Calculated properties

| crystal | space group | case | functional | remark | result |
|---|---|---|---|---|---|
| VN (vanadium nitride) | Fm$\bar{3}$m | tensile axis ∥ [111], all other σ$_{ij}$ = 0 | r2SCAN | in r2SCAN the structure is unstable, or nearly so, even before it's strained | distance between the V-N neighbours that the load stretches most (at 27.5% tensile strain) 2.168 Å; distance between the V-N neighbours that the load stretches most (at 30% tensile strain) 2.184 Å; distance between the V-N neighbours that the load stretches most (at 32.5% tensile strain) 2.200 Å; distance between the V-N neighbours that the load stretches most (at 35% tensile strain) 2.219 Å; distance between the V-N neighbours that the load stretches most (at 37.5% tensile strain) 2.238 Å; distance between the V-N neighbours that the load stretches most (at 40% tensile strain) 2.257 Å |
| surface of amorphous Al$_2$O$_3$, initially clean, with HBr adsorbed at an areal density of 9.9 nm⁻² | - | A = 1.11 nm² per surface cell | r2SCAN+rVV10 | a rebuilt layer, which a real surface needn't reach; one patch of a glass that a learned potential made | mean Bader charge (added H bonded to 1 O) 0.62 e; mean H-O bond length (added H bonded to 1 O) 0.976 Å |
| bixbyite yttrium oxide | - | $\mathrm{Ge_{Y}}$–$\mathrm{Ge_{Y}}$, most favourable atomic arrangement for each defect charge | DD-r2SCAN | its two charges lie on unlike sites or axes; not checked against measurements | transition level above valence band (+2/0) 4.20 eV; pressure coefficient of the transition level's height above the valence band (+2/0) 47 meV/GPa; pressure coefficient of the transition level's depth below the conduction band (+2/0) -17 meV/GPa |
| amorphous In-Zn-O with In:Zn = 1:2 | - | In atom (bonded to 6 O at 2.09 to 2.38 Å), undefected host, quenched structure no. 4 | r2SCAN with semicore states | such values missed their lab check, which had only other elements; a learned potential made the glass | quadrupole coupling C_Q of ¹¹⁵In 235 MHz |
| hydroxylated m-HfO$_2$($\bar{1}$11) termination (per nm²: 2.3 terminal OH, 2.3 μ-OH, 2.3 H$_2$O) | - | C atom (in C5H7O2; bonded to 3 H and C; C-C 1.50 Å) of reacted acetylacetone (enol) (split into C5H7O2 (on Hf) and H (on O)), surface coverage 0.76 nm⁻² | PBEsol ΔSCF on r2SCAN+rVV10 geometries | not checked against measurements; other products may be lower | core-level C 1s binding-energy shift (relative to C bonded to 3 H and C in gaseous Hacac, 1.49 Å from its heavy neighbour) -0.89 eV |
| ordered AlSb0.5As0.5 | P-4m2 | Br dopant on an As site, chemically ordered alloy | HSE06 | - | distance from the Br atom to its nearest neighbour, Al (charge +2) 2.78 Å; displacement of the Br atom from the lattice site (charge +2) 0.02 Å; distance from the Br atom to its nearest neighbour, Al (charge +1) 2.76 Å; displacement of the Br atom from the lattice site (charge +1) 0.02 Å |
| In$_2$O$_3$ in the amorphous phase | - | O atom (bonded to 4 In; 2.69 Å from the defect) at an O vacancy (charge +2; the missing O was bonded to 3 In; nearest metals In at 2.2 Å, In at 2.3 Å, In at 2.4 Å, In at 3.1 Å and In at 3.2 Å) | r2SCAN | such values missed their lab check; a learned potential made the glass | quadrupole coupling C_Q of ¹⁷O -2.20 MHz; field-gradient asymmetry η 0.33 |
| NbAl3 | I4/mmm | B migration by the interstitial mechanism | r2SCAN | not checked against measurements | migration barrier for diffusion within the (001) plane (without zero-point energy) 2.33 eV; migration barrier for diffusion within the (001) plane (with zero-point energy) 2.27 eV |
| the reaction CH2CH(O)CCH* + O* → CHCCH(CH)O* + OH* on Ir(100) | - | - | harmonic transition-state theory on rev-vdW-DF2 | this method missed its lab check on barriers | log10 of the forward rate constant in s⁻¹ (200 °C, per site at unit coverages) 4.1; log10 of the forward rate constant in s⁻¹ (300 °C, per site at unit coverages) 5.7; log10 of the forward rate constant in s⁻¹ (400 °C, per site at unit coverages) 6.8; log10 of the backward rate constant in s⁻¹ (300 °C, per site at unit coverages) 3.3 |
| amorphous phase of InGaZnO$_4$ (3 K/ps quench) | - | H on metal at interstitial H (charge -1) | r2SCAN | such values missed their lab check, which had only other elements; a learned potential made the glass; most sites include a lasting rearrangement of the glass; most sites probably have a lower form | size of the quadrupole coupling C_Q of ²H (mean over the 4 sites where it's bonded to 1 In and 1 Ga) 0.051 MHz |
| N2H4 adsorbed on Mo(110) precovered with 1.1 PhMe per nm² | - | lateral cell area: 1.75 nm² | RPBE//rev-vdW-DF2 | the same calculation in rev-vdW-DF2 missed its lab check on clean surfaces | adsorption energy (negative if bound) -0.71 eV |
| hydroxylated m-ZrO$_2$($\bar{1}$11) with 4.5 bridging OH/nm² | - | band of the bend of OH bonded to Hf and Zr (mixed with the bend of OH bonded to Zr; the 3rd highest in wavenumber of 3 such; one mode per cell) at the reacting site after the step O-HfCl3* + H2O → O-HfCl2(OH)* + HCl (earlier: HfCl4 binds at O-H and loses Cl as HCl), A$_{cell}$ = 1.3 nm² | r2SCAN+rVV10 | such values missed their lab check in r2SCAN+rVV10; the product may have lower forms | harmonic wavenumber 648 cm-1; harmonic wavenumber with D in place of H 497 cm-1 |
| gaseous GaMe2(SiMe3) | - | name: dimethyl(trimethylsilyl)gallium | G0W0@ωB97X-D3(BJ)//ωB97X-D3(BJ) | not checked against measurements | binding energy of occupied level 8 (counted from the highest, with levels of like energy grouped) 14.6 eV; binding energy of occupied level 9 (counted from the highest, with levels of like energy grouped) 15.7 eV; binding energy of occupied level 10 (counted from the highest, with levels of like energy grouped) 21.4 eV; binding energy of occupied level 11 (counted from the highest, with levels of like energy grouped) 21.7 eV; binding energy of occupied level 12 (counted from the highest, with levels of like energy grouped) 21.9 eV; binding energy of occupied level 13 (counted from the highest, with levels of like energy grouped) 22.8 eV |
| bare (010)-oriented β-Ga$_2$O$_3$ surface | - | surface O atom (bonded to 2 Ga, and to Si of the adsorbate; level with the adsorbate-free surface's top heavy atom) beside reacted SiH2I2 (split into SiH2 (on O) and 2 × I (on Ga)), surface coverage 0.73 nm⁻² | PBEsol ΔSCF on r2SCAN+rVV10 geometries | its lab check passed, but had no case like this; the surface is metastable, as it has a lower form; other products may be lower | core-level O 1s binding energy (from the vacuum level of the adsorbate-free surface, calibrated to one measured line) 537.84 eV; core-level O 1s binding-energy shift (relative to the substrate's own line) 1.42 eV |
| a-In–Ga–Zn–O with cation ratio In:Ga:Zn = 1:1:4 | - | H atom (neighbours Zn at 1.57 Å (which has 3 O), In at 1.95 Å (4 O); nearest O at 2.34 and 2.54 Å) at an O vacancy with one H 3.6 Å away (charge 0; as H on metal; the missing O was bonded to 2 In and 2 Zn; the metals nearest to the vacant site are In at 1.9 Å, In at 2.2 Å, Zn at 2.3 Å, Zn at 2.5 Å and In at 3.5 Å) | r2SCAN | not checked against measurements; a learned potential made the glass; it may ionize in a larger cell; this form is never the stable one in HSE06 | isotropic ¹H hyperfine coupling 6.3 MHz; principal ¹H hyperfine value (smallest in size) 4.9 MHz; principal ¹H hyperfine value (middle in size) 5.6 MHz; principal ¹H hyperfine value (largest in size) 8.5 MHz |
| H–Si(110) (one H on each surface Si) | - | ordered monolayer of the alkene C12H7F17 (Si-H* + R-CH=CH2 → Si-CH2CH2R*, R = 1H,1H,2H,2H-perfluorodecyl) | optB88-vdW on rev-vdW-DF2 geometries | this kind of calculation missed its lab check | packing density with the lowest energy per molecule (out of 2.39 and 3.19) 3.19 molecules/nm² |
| TiSi$_2$ (titanium disilicide) | Fddd | free-standing 3.09 nm thick (010) film, thickness of 45 atomic layers, both outermost layers Si, each 0.72 Å from the subsurface Ti layer as cut, lattice parameters ordered a < b < c | r2SCAN | - | density of states at the Fermi level 0.393 states/(eV atom) |
| Ia-3 In$_2$O$_3$ containing 1.9×10²¹ I atoms/cm³ in place of 4.17% of the O atoms | - | periodic dopants in the neutral charge state, lattice vectors of the r2SCAN-relaxed undoped host, spin-orbit effects omitted | LAK on r2SCAN geometries | not checked against measurements | calculated mean energy of the lowest impurity band in the gap (above the valence band edge) 0.20 eV; calculated bottom of the lowest impurity band in the gap (above the valence band edge) 0.12 eV; calculated top of the lowest impurity band in the gap (above the valence band edge) 0.29 eV; filling of the lowest impurity band in the gap 100 %; share on I of the lowest impurity band in the gap 22 %; share on I's neighbors of the lowest impurity band in the gap 5 % |
| bare Ag(111) substrate | - | ordered monolayer of the alcohol C8H18O (R-OH → RO* + ½ H2, R = octyl), Γ = 4.63 molecules nm⁻², 1/cell | r2SCAN+rVV10 on rev-vdW-DF2 geometries | not checked against measurements | reaction energy per molecule (from the uncoated surface and the gas, negative if favourable) -0.54 eV; work function of the uncoated surface 4.53 eV |
| zinc blende AlN with Zn on 25% of the cation sites and Sn on 25% of the cation sites | - | stress-free, one quasi-random Al24Zn12Sn12N48 cell | LDA | not checked against measurements | lattice constant a 4.523 Å |
| OH/H-terminated GaAs(110) (one OH on each surface Ga, one H on each surface As) | - | band of the antisymmetric C-H stretch of CH3 bonded to Si (6 modes per cell) at the reacting site after the step O-H* + SiMe3(NMe2) → O-SiMe3* + HNMe2, A$_{cell}$ = 1.4 nm² | PBEsol | not checked against measurements; the product may have lower forms; rough, from few k-points | infrared intensity (per cell, summed over both in-plane directions) 33 km/mol |
| CuAl | C2/m | F at a vacancy of Cu near Cu on Al's site, replacing one 4i Al atom whose nearest neighbor is Cu at 2.43 Å, cell with β = 125° | r2SCAN + defect scattering theory | not checked against measurements; less reliable, as a host atom has left its site | residual resistivity in the dilute limit (averaged over directions) 20.0 μΩ cm per at.%; residual resistivity in the dilute limit (along a) 23.9 μΩ cm per at.%; residual resistivity in the dilute limit (along b) 17.9 μΩ cm per at.%; residual resistivity in the dilute limit (along c) 17.1 μΩ cm per at.% |
| 3C-gallium phosphide | - | $\mathrm{H_{i}}$–$\mathrm{H_{i}}$, Q = 0 e, point symmetry -42m (D$_{2d}$) | r2SCAN | - | bond length H-H (at the defect, 64-site cell, one k-point) 0.749 Å; net spin moment 0 μB |
| Sr-substituted polar orthorhombic HfO$_2$ with Sr on 6.25% of cation sites and 3.12% of the O sites vacant to compensate it | - | +2% biaxially strained (111) film, disorder represented by a single Hf$_{30}$Sr$_2$O$_{62}$ SQS, concerted polarization flip via Pbcm as the oxygens pass between cations from one side of their plane to the other | HSE06 on r2SCAN+rVV10 geometries | the polar phase is strongly distorted | calculated band gap (at the transition state) 5.0 eV |
| a-SiO$_2$ slab with a surface OH concentration of 4.1 per nm² | - | reaction O-H* + O-PO(OMe)2* → (O)2PO(OMe)* + MeOH (later ligand exchange; following O-H* + PO(OMe)3 → O-PO(OMe)2* + MeOH; the grafted P is bonded to one O of the surface), lateral cell size 1.45 nm² | transition-state theory on HSE06-D3(BJ)//r2SCAN+rVV10 | r2SCAN+rVV10 missed its lab check on barriers; one patch of a glass that a learned potential made | log10 of the rate constant of crossing the barrier in s⁻¹ (100 °C) -19.3; log10 of the rate constant of crossing the barrier in s⁻¹ (200 °C) -12.9; log10 of the rate constant of crossing the barrier in s⁻¹ (300 °C) -8.7; log10 of the rate constant of crossing the barrier in s⁻¹ (400 °C) -5.7 |
| 4-layer stack of H-MoTe2 in AbA BaB AbA BaB stacking | - | stacking notation starts at the bottom, capitals mark anions | rev-vdW-DF2 | not checked against measurements; sensitive to the choice of valence shells | interlayer binding energy (per interface) 24.06 meV/Å² |
| a-In–Ga–Zn–O with cation ratio In:Ga:Zn = 5:1:3 | - | O atom (of a hydroxyl; neighbours In at 2.11 Å (which has 6 O), Zn at 2.13 Å (5 O); H at 1.008 Å; 1.01 Å from the defect) at interstitial H (charge +1; as a hydroxyl; nearest metals In at 2.5 Å, In at 2.6 Å, Zn at 2.6 Å, In at 2.7 Å and Zn at 2.7 Å), 1 eV broadening, energies calibrated against the measured ZnO peak | r2SCAN with a full core hole | not checked against measurements; a learned potential made the glass | peak cross-section of the O K-edge absorption (1st of 4 peaks) 0.79 Mb; peak cross-section of the O K-edge absorption (2nd of 4 peaks) 0.87 Mb; peak cross-section of the O K-edge absorption (3rd of 4 peaks) 0.97 Mb; peak cross-section of the O K-edge absorption (4th of 4 peaks) 1.05 Mb |
| BN | F-43m | interstitial P, in the lowest form on its migration path | r2SCAN | a rival form or path lies close; not checked against measurements | lowest principal value of the elastic dipole (positive if it expands the crystal) (charge +1, Fermi level at the valence band top) 22.3 eV; middle principal value of the elastic dipole (positive if it expands the crystal) (charge +1, Fermi level at the valence band top) 36.7 eV; highest principal value of the elastic dipole (positive if it expands the crystal) (charge +1, Fermi level at the valence band top) 65.3 eV |
| hydroxylated MgO(111), with 13.1 bridging OH per nm² | - | recoil ejection of OH from the surface, kick along the outward normal to the group OH as a whole, which has 3 O-Mg bonds to the surface and whose O lies 0.96 Å below the highest atom, 0.91 nm² cell at 0 K | r2SCAN | - | mean length of its O-Mg bonds to the surface (before the kick) 2.02 Å; O-H bond length within the group (before the kick) 0.96 Å; total Bader charge of the group (before the kick) -0.85 e; Bader charge of the kicked O (before the kick) -1.47 e; mean Bader charge of the Mg bonded to it (before the kick) 1.67 e |
| third transition state in the aqueous oxidation of the Si-Si bond of Si(OH)3-SiH2OH (a cluster model of silicon) by H2O2 | - | 3 further explicit waters, etchant at 1 mol/L, multistep oxidation; at this point: Si-O forms, Si-Si breaks, O-O breaks and 2 H transfers | B3LYP-D4/C-PCM | - | Si-Si distance (bond to the leaving group) 2.454 Å; magnitude of the imaginary frequency 473 cm-1 |
| gaseous MoH2Cp(OH)(CO)2 | - | - | ωB97X-D3(BJ) | - | dipole moment 3.41 D |
| Ti substituting for Al at the coincidence interface of Al3Sc(111) with Ti-terminated TiN(111) | - | solute on an Al site 3.6 Å from the interface, one per 0.87 nm², 1:4 cell match, 0° rotation, TiN strain -3.4% and -3.4% | r2SCAN | not checked against measurements; an idealized interface, with no sites tried inside the TiN | segregation energy from a substitutional site in bulk Al3Sc (negative if bound) -0.05 eV |